Simulation summary

monoclinic HfO2 (space group P21/c), Re on Hf's site, net spin 3 μB at charge -2 and 2 μB at charge -3, in a metastable form at charge -3 / HSE06 hybrid DFT (remark: one charge is never the lowest (negative U); the spin is unsure; such energies were too low in their lab check) / vertical photoionization energy (electron release from charge -3) 1.18 eV
O–Tl pair (neutral atoms, isolated), state: lowest found, energy reference: free atoms / scalar-relativistic PBE0 (remark: not checked against measurements; lacks spin-orbit coupling, which matters here) / interaction energy (1.4 Å apart) 6.834 eV / interaction energy (1.5 Å apart) 2.353 eV / interaction energy (1.6 Å apart) -0.295 eV / interaction energy (1.8 Å apart) -2.585 eV
the gas-phase dissociation SbFCl2 → SbFCl + Cl / ωB97M-V//ωB97X-D3(BJ) (remark: not checked against measurements) / bond dissociation energy at 0 K 3.47 eV
reaction WH2F4(g) + e⁻ → WH2F3⁺(g) + F⁻(g) + e⁻ / r2SCAN-D4//ωB97X-D3(BJ) (remark: not checked against measurements) / thermochemical threshold energy at 0 K 10.24 eV
a free-standing (111) film of 5 cation layers cut from cubic P-43m ZrO2, at +3% biaxial strain, bare, held to its symmetry / one-shot HSE06 on r2SCAN+rVV10 orbitals and geometries (remark: not checked against measurements; keeps its phase only while its symmetry is held) / surface energy (mean of both faces, relative to the equally strained crystal) 1.3 J/m² / energy relative to the bulk monoclinic (P21/c) phase without strain 574.0 meV per cation
gallium nitride, B-As pair (B_Ga–As_N), minimum-energy configuration at every charge state / r2SCAN meta-GGA (remark: not checked against measurements) / lowest principal value of the elastic dipole (positive if it expands the crystal) (charge +1, Fermi level at the valence band top) 4.5 eV / middle principal value of the elastic dipole (positive if it expands the crystal) (charge +1, Fermi level at the valence band top) 6.3 eV / highest principal value of the elastic dipole (positive if it expands the crystal) (charge +1, Fermi level at the valence band top) 8.3 eV
vapor-phase TiF3(NH3) splitting into neutral TiF3 and NH3 fragments / ωB97M-V//ωB97X-D3(BJ) (remark: not checked against measurements) / bond dissociation energy at 0 K 1.02 eV
non-crystalline SiCN hydrogenated to 39 at.% H (cell formula Si36N22C28H54), one Ne atom, guest stationary in the most stable position of one cell, its centre 2.54 Å from the nearest atom of the empty glass, nearest guest–host pair Ne–H at 2.55 Å / r2SCAN+rVV10 (remark: the glass is a bond-switching model) / Bader charge of Ne -0.02 e / largest displacement of an atom of the glass 0.01 Å / strain energy of the glass 0.00 eV